According to scalar-relativistic r²SCAN, the N + Te system (two neutral atoms in free space) (lowest electronic state found, spin-unrestricted) has a net number of unpaired spins (1 Å apart) of 3, a net number of unpaired spins (1.1 Å apart) of 1, a net number of unpaired spins (1.2 Å apart) of 1, a net number of unpaired spins (1.3 Å apart) of 1, a net number of unpaired spins (1.4 Å apart) of 1 and a net number of unpaired spins (1.5 Å apart) of 1.
According to scalar-relativistic CCSD(T), the O + Kr system (two neutral atoms in free space) (lowest electronic state found, spin-unrestricted) (remark: unlike r2SCAN's) has a net number of unpaired spins (0.25 Å apart) of 2.
At the scalar-relativistic LDA level, the Ga + Bi system (two neutral atoms in free space) (lowest electronic state found, spin-unrestricted) (remark: unlike r2SCAN's) shows a net number of unpaired spins (0.4 Å apart) of 2, a net number of unpaired spins (0.45 Å apart) of 2, a net number of unpaired spins (0.5 Å apart) of 2 and a net number of unpaired spins (0.6 Å apart) of 0.00.
According to scalar-relativistic r²SCAN, the Mn + Kr system (two neutral atoms in free space) (lowest electronic state found, spin-unrestricted) has a net number of unpaired spins (0.6 Å apart) of 1, a net number of unpaired spins (0.7 Å apart) of 1, a net number of unpaired spins (0.8 Å apart) of 1, a net number of unpaired spins (0.9 Å apart) of 1, a net number of unpaired spins (1 Å apart) of 3 and a net number of unpaired spins (1.1 Å apart) of 3.
According to scalar-relativistic CCSD(T), the Ar + Te system (two neutral atoms in free space) (lowest electronic state found, spin-unrestricted) (remark: unlike r2SCAN's) has a net number of unpaired spins (0.9 Å apart) of 0.00.
At the scalar-relativistic ωB97M-V level, the S + Ru system (two neutral atoms in free space) (lowest electronic state found, spin-unrestricted) (remark: unlike r2SCAN's) shows a net number of unpaired spins (1.6 Å apart) of 0.00.
At the scalar-relativistic r²SCAN level, the Sc + Ti system (two neutral atoms in free space) (lowest electronic state found, spin-unrestricted) shows a net number of unpaired spins (1.8 Å apart) of 1.
According to scalar-relativistic PBE0, the Ba + Hg system (two neutral atoms in free space) (lowest electronic state found, spin-unrestricted) (remark: unlike r2SCAN's) has a net number of unpaired spins (0.8 Å apart) of 4 and a net number of unpaired spins (3 Å apart) of 0.00.
According to scalar-relativistic PBE0, the K + Tc system (two neutral atoms in free space) (lowest electronic state found, spin-unrestricted) (remark: unlike r2SCAN's) has a net number of unpaired spins (1.5 Å apart) of 2, a net number of unpaired spins (1.6 Å apart) of 2 and a net number of unpaired spins (2 Å apart) of 2.
According to scalar-relativistic r²SCAN, the F + Co system (two neutral atoms in free space) (lowest electronic state found, spin-unrestricted) has a net number of unpaired spins (0.9 Å apart) of 2, a net number of unpaired spins (1 Å apart) of 2, a net number of unpaired spins (1.1 Å apart) of 2, a net number of unpaired spins (1.2 Å apart) of 2, a net number of unpaired spins (1.3 Å apart) of 2 and a net number of unpaired spins (1.4 Å apart) of 2.
According to scalar-relativistic Hartree-Fock, the H + Si system (two neutral atoms in free space) (lowest electronic state found, spin-unrestricted) (remark: unlike r2SCAN's) has a net number of unpaired spins (0.6 Å apart) of 3.
According to scalar-relativistic r²SCAN, the Mg + Al system (two neutral atoms in free space) (lowest electronic state found, spin-unrestricted) has a net number of unpaired spins (0.8 Å apart) of 3, a net number of unpaired spins (0.9 Å apart) of 3, a net number of unpaired spins (1 Å apart) of 3, a net number of unpaired spins (1.1 Å apart) of 3, a net number of unpaired spins (1.2 Å apart) of 3 and a net number of unpaired spins (1.3 Å apart) of 3.
According to scalar-relativistic r²SCAN, the Ga + Ta system (two neutral atoms in free space) (lowest electronic state found, spin-unrestricted) has a net number of unpaired spins (1.4 Å apart) of 2, a net number of unpaired spins (1.5 Å apart) of 2, a net number of unpaired spins (1.6 Å apart) of 2, a net number of unpaired spins (1.8 Å apart) of 2, a net number of unpaired spins (2 Å apart) of 4 and a net number of unpaired spins (2.2 Å apart) of 6.
According to scalar-relativistic r²SCAN, an isolated pair of neutral B and Mo atoms (lowest electronic state found, spin-unrestricted) has a net number of unpaired spins (0.4 Å apart) of 1, a net number of unpaired spins (0.45 Å apart) of 1, a net number of unpaired spins (0.5 Å apart) of 1, a net number of unpaired spins (0.6 Å apart) of 1, a net number of unpaired spins (0.7 Å apart) of 1 and a net number of unpaired spins (0.8 Å apart) of 1.
At the scalar-relativistic MP2 level, the Fe + Ru system (two neutral atoms in free space) (lowest electronic state found, spin-unrestricted) (remark: unlike r2SCAN's) shows a net number of unpaired spins (1.5 Å apart) of 0.00.
At the scalar-relativistic CCSD(T) level, the P + Ta system (two neutral atoms in free space) (lowest electronic state found, spin-unrestricted) (remark: unlike r2SCAN's) shows a net number of unpaired spins (1.4 Å apart) of 2.
At the scalar-relativistic MP2 level, the Ge + Mo system (two neutral atoms in free space) (lowest electronic state found, spin-unrestricted) (remark: unlike r2SCAN's) shows a net number of unpaired spins (0.45 Å apart) of 0.00, a net number of unpaired spins (1.2 Å apart) of 0.00, a net number of unpaired spins (1.3 Å apart) of 2, a net number of unpaired spins (1.8 Å apart) of 2 and a net number of unpaired spins (2 Å apart) of 0.00.
At the scalar-relativistic r²SCAN level, the Cd + Ba system (two neutral atoms in free space) (lowest electronic state found, spin-unrestricted) shows a net number of unpaired spins (1.5 Å apart) of 2, a net number of unpaired spins (1.6 Å apart) of 2, a net number of unpaired spins (1.8 Å apart) of 2, a net number of unpaired spins (2 Å apart) of 2, a net number of unpaired spins (2.2 Å apart) of 2 and a net number of unpaired spins (2.4 Å apart) of 2.
At the scalar-relativistic r²SCAN level, an isolated pair of neutral K and Sb atoms (lowest electronic state found, spin-unrestricted) shows a net number of unpaired spins (0.3 Å apart) of 0.00, a net number of unpaired spins (0.35 Å apart) of 2, a net number of unpaired spins (0.4 Å apart) of 2, a net number of unpaired spins (0.45 Å apart) of 2, a net number of unpaired spins (0.5 Å apart) of 2 and a net number of unpaired spins (0.6 Å apart) of 4.
According to scalar-relativistic r²SCAN, the P + I system (two neutral atoms in free space) (lowest electronic state found, spin-unrestricted) has a net number of unpaired spins (0.25 Å apart) of 0.00, a net number of unpaired spins (0.3 Å apart) of 2, a net number of unpaired spins (0.35 Å apart) of 2, a net number of unpaired spins (0.4 Å apart) of 0.00, a net number of unpaired spins (0.45 Å apart) of 2 and a net number of unpaired spins (0.5 Å apart) of 4.
At the scalar-relativistic Hartree-Fock level, the Zn + Nb system (two neutral atoms in free space) (lowest electronic state found, spin-unrestricted) (remark: unlike r2SCAN's) shows a net number of unpaired spins (1.2 Å apart) of 5 and a net number of unpaired spins (1.3 Å apart) of 5.
According to scalar-relativistic r²SCAN, an isolated pair of neutral Sr and I atoms (lowest electronic state found, spin-unrestricted) has a net number of unpaired spins (2.6 Å apart) of 1.
At the scalar-relativistic MP2 level, an isolated system of two neutral vanadium atoms (lowest electronic state found, spin-unrestricted) (remark: unlike r2SCAN's) shows a net number of unpaired spins (1.5 Å apart) of 0.00 and a net number of unpaired spins (1.6 Å apart) of 0.00.
At the scalar-relativistic ωB97M-V level, the Ti + As system (two neutral atoms in free space) (lowest electronic state found, spin-unrestricted) (remark: unlike r2SCAN's) shows a net number of unpaired spins (1.6 Å apart) of 1.
According to scalar-relativistic r²SCAN, the Nb + Bi system (two neutral atoms in free space) (lowest electronic state found, spin-unrestricted) has a net number of unpaired spins (0.4 Å apart) of 2, a net number of unpaired spins (0.45 Å apart) of 4, a net number of unpaired spins (0.6 Å apart) of 0.00, a net number of unpaired spins (0.7 Å apart) of 0.00, a net number of unpaired spins (0.8 Å apart) of 0.00 and a net number of unpaired spins (0.9 Å apart) of 0.00.
At the scalar-relativistic LDA level, the As + Ag system (two neutral atoms in free space) (lowest electronic state found, spin-unrestricted) (remark: unlike r2SCAN's) shows a net number of unpaired spins (0.3 Å apart) of 2.
According to scalar-relativistic r²SCAN, an isolated pair of neutral Fe and Sb atoms (lowest electronic state found, spin-unrestricted) has a net number of unpaired spins (0.3 Å apart) of 1, a net number of unpaired spins (0.35 Å apart) of 3, a net number of unpaired spins (0.4 Å apart) of 1, a net number of unpaired spins (0.45 Å apart) of 3, a net number of unpaired spins (0.5 Å apart) of 3 and a net number of unpaired spins (0.6 Å apart) of 3.
According to scalar-relativistic MP2, the Ba + Os system (two neutral atoms in free space) (lowest electronic state found, spin-unrestricted) (remark: unlike r2SCAN's) has a net number of unpaired spins (0.8 Å apart) of 2 and a net number of unpaired spins (2 Å apart) of 0.00.
At the scalar-relativistic r²SCAN level, the Be + Ca system (two neutral atoms in free space) (lowest electronic state found, spin-unrestricted) shows a net number of unpaired spins (0.07 Å apart) of 6, a net number of unpaired spins (0.1 Å apart) of 4, a net number of unpaired spins (0.125 Å apart) of 4, a net number of unpaired spins (0.15 Å apart) of 2, a net number of unpaired spins (0.2 Å apart) of 2 and a net number of unpaired spins (0.25 Å apart) of 2.
According to scalar-relativistic r²SCAN, the Li + Rh system (two neutral atoms in free space) (lowest electronic state found, spin-unrestricted) has a net number of unpaired spins (1.4 Å apart) of 0.00, a net number of unpaired spins (1.5 Å apart) of 2, a net number of unpaired spins (1.6 Å apart) of 2, a net number of unpaired spins (1.8 Å apart) of 2 and a net number of unpaired spins (2 Å apart) of 2.
At the scalar-relativistic Hartree-Fock level, the Zr + Rh system (two neutral atoms in free space) (lowest electronic state found, spin-unrestricted) (remark: unlike r2SCAN's) shows a net number of unpaired spins (0.35 Å apart) of 3, a net number of unpaired spins (0.45 Å apart) of 1 and a net number of unpaired spins (1.2 Å apart) of 3.
According to scalar-relativistic MP2, the Re + Au system (two neutral atoms in free space) (lowest electronic state found, spin-unrestricted) (remark: unlike r2SCAN's) has a net number of unpaired spins (1.4 Å apart) of 0.00 and a net number of unpaired spins (1.5 Å apart) of 0.00.